DFT results

(101) surface of α-cristobalite SiO₂ with 4.9 Q³ silanols/nm², band of the antisymmetric C-H stretch of CH3 bonded to C (4 modes per cell) at the reacting site after the step O-H* + Ru(EtCp)(dmpd) → O-Ru(dmpd)* + EtCpH (dmpd = 2,4-dimethylpentadienyl), simulation cell of 1.6 nm² by r2SCAN+rVV10 (remark: the product may have lower forms) => mean length of the stretching bonds 1.093 Å, Cartesian force constant between the bond's two atoms (along the bond) 29.9 eV/Å²
Ge(100)-(2×1) with 0.5 ML OH and 0.5 ML H (one of each on every dimer, OH all on one side of the row), band of the Ge-O stretch of OH bonded to Ge (4 modes per cell) at the reacting site before the step O-H* + SiMe3(NMe2) → O-SiMe3* + HNMe2, simulation cell of 1.3 nm² by PBEsol => mean length of the stretching bonds 1.812 Å
H-terminated Si(110) (apart from the reaction site), band of the Si-Si stretch of SiH3 bonded to Si (mixed with the Ge-Si stretch of SiH2 bonded to Ge and Si; one mode per cell) at the reacting site after the step Si2H6(g) → Si2H5* + H* (at two bonded surface atoms (bare Si and bare Ge)), simulation cell of 1.3 nm² by r2SCAN+rVV10 (remark: the product may have lower forms) => mean length of the stretching bonds 2.339 Å, Cartesian force constant between the bond's two atoms (along the bond) 9.5 eV/Å², share of the named motion in the band 68 %
hydroxyl-covered monoclinic ZrO₂(001) with 7.5 bridged OH groups per nm², band of the Mo-O stretch of O bonded to Mo and Zr (one mode per cell) at the reacting site after the step O-H* + MoO2Cl2 → O-MoO2Cl* + HCl, simulation cell of 1.1 nm² by r2SCAN+rVV10 (remark: the product may have lower forms) => mean length of the stretching bonds 1.747 Å, Cartesian force constant between the bond's two atoms (along the bond) 35.4 eV/Å²
H/4H-SiC(0001) (1 ML, Si on-top sites), band of the Si-H stretch of SiH bonded to three C (4 modes per cell) at the reacting site after the step Si-H* + Hf(NMe2)4 → Si-Hf(NMe2)3* + HNMe2, simulation cell of 1.0 nm² by rev-vdW-DF2 (remark: the product may have lower forms) => mean length of the stretching bonds 1.508 Å
β-Si₃N₄(0001) covered with NH₂ (6.0 nm⁻²) and NH (6.0 nm⁻²), band of the antisymmetric Hf-N stretch of NH2 bonded to Hf (2 modes per cell) at the reacting site before the step N-H* + N-Hf(NH2)3* → (N)2Hf(NH2)2* + NH3 (earlier: HfCl4 binds at N-H and loses Cl as HCl, then NH3 replaces the grafted group's Cl with NH2, releasing HCl (three times)), simulation cell of 1.5 nm² by PBEsol => mean length of the stretching bonds 2.100 Å
uncovered (0001) face of ruthenium, band of the symmetric Si-C stretch of CH3 bonded to Ru and Si (one mode per cell) at the reacting site after the step SiHMe3 → SiMe3* + H*, simulation cell of 1.0 nm² by r2SCAN+rVV10 (remark: the product may have lower forms) => mean length of the stretching bonds 1.924 Å, Cartesian force constant between the bond's two atoms (along the bond) 9.3 eV/Å²
clean TiN(100) slab, band of the C-H stretch of CH3 bonded to Si (2 modes per cell) at the reacting site after the step SiMe3Cl → SiMe3* + Cl*, simulation cell of 1.2 nm² by PBEsol (remark: the product may have lower forms) => mean length of the stretching bonds 1.108 Å
clean Si0.25Ge0.75(001)-2×1, band of the Si-H stretch of SiH bonded to two Ge and Si (one mode per cell) at the reacting site after the step SiH3CH3(g) → SiH2CH3* + H* (at the two atoms of one dimer (bare Si and bare Si)), 2.5 nm² cell by r2SCAN+rVV10 (remark: the product may have lower forms) => mean length of the stretching bonds 1.494 Å, Cartesian force constant between the bond's two atoms (along the bond) 16.1 eV/Å²
a-InGaZnO₄ (6.9 OH/nm²), band of the antisymmetric Si-C stretch of CH3 bonded to Si (mixed with the rock of CH3 bonded to Si; skeletal bend at Si bonded to two C, N and O; one mode per cell) at the reacting site before the step O-H* + O-SiMe2(NMe2)* → (O)2SiMe2* + HNMe2 (earlier: SiMe2(NMe2)2 binds at O-H and loses NMe2 as HNMe2), simulation cell of 1.2 nm² by rev-vdW-DF2 (remark: one small patch, and a learned potential made the glass) => mean length of the stretching bonds 1.867 Å
hydroxylated monoclinic HfO₂(-111) with terminal and bridging OH densities of 2.3 and 2.3 nm⁻² respectively, band of the C-C stretch of CH bonded to two C and Hf (mixed with the bend of CH bonded to two C and Hf; the higher in wavenumber of 2 such; 4 modes per cell) at the reacting site after the step O-H* + HfCp2Cl2 → O-Hf(C5H5)2Cl* + HCl, simulation cell of 1.3 nm² by rev-vdW-DF2 (remark: the product may have lower forms) => mean length of the stretching bonds 1.421 Å
bare α-Al2O3(0001), band of the C-H stretch of CH3 bonded to Si (the higher in wavenumber of 2 such; one mode per cell) at the reacting site after the step SiMe3Cl → SiMe3* + Cl*, 1.4 nm² cell by rev-vdW-DF2 (remark: other bonds also changed, which the equation doesn't show; the product may have lower forms) => mean length of the stretching bonds 1.107 Å